| formula | space group | case | method | remark | result |
|---|---|---|---|---|---|
| Fe2CoSn | F-43m | In atom occupying a Sn lattice site, sublattice concentration 1/8 | BEEF-vdW | doubtful: it includes the strain energy of another functional's geometry | ΔE_sub 0.51 eV |
| CdWSe4 | Pnc2 | - | revTPSS | doubtful: it includes the strain energy of another functional's geometry | formation energy per atom -0.13 eV per atom |
| MgCr5Se8 | F-43m | - | SevenNet-0 (machine-learned potential) | - | bulk modulus B_0 65 GPa |
| Mg2ScZn | F-43m | neutral missing Zn atom, 32 atoms per supercell, pure elements as reference | SevenNet-l3i5 (machine-learned potential) | - | defect formation enthalpy ΔH_f 1.49 eV |
| Ti3Pt | Pm-3n | Mo atom occupying a Ti lattice site, sublattice concentration 1/24 | OFR2 | - | electronic DOS in a window of about ±0.4 eV centered on the Fermi energy 1.147 states/eV per atom |
| GaAl2P3 | P63mc | neutral Ga vacancy, 36-atom cell, from the pure elements | DFT-PBEsol | doubtful | defect formation enthalpy ΔH_f 4.54 eV |
| SrFe2P4 | I4/mmm | Cu atom occupying a Fe lattice site, sublattice concentration 1/8 | hybrid DFT (HSE06) | doubtful: the average over energy may be far from the value at the Fermi level itself, and can even change the other way | electronic DOS in a window of about ±0.4 eV centered on the Fermi energy 0.346 states/eV per atom |
| SrGaAlS4 | P4/nbm | (101) surface, 9.2 Å film | LAK | doubtful: it includes the strain energy of another functional's geometry | specific surface energy 0.76 J/m^2 |
| Pd5AuCu2 | I4/mmm | - | DFT (LDA) | doubtful: it includes the strain energy of another functional's geometry | formation energy per atom -0.03 eV per atom |
| Hf4Zr4C4N | C2/m | - | DFT (r2SCAN) | - | mean interatomic distance between hafnium and its 3 nearest neighbouring atoms 2.266 Å; mean interatomic distance between zirconium and its 3 nearest neighbouring atoms 2.302 Å |
| Rb2P3 | Fmmm | neutral missing P atom (site 1 of 2), P-rich limit, 30-atom supercell | DFT-PBEsol | - | defect formation enthalpy ΔH_f 1.22 eV |
| A15 Ta3Au | - | Co atom occupying a Ta lattice site, sublattice concentration 1/24 | DFT (r2SCAN) | - | electronic DOS in a window of about ±0.4 eV centered on the Fermi energy 0.995 states/eV per atom |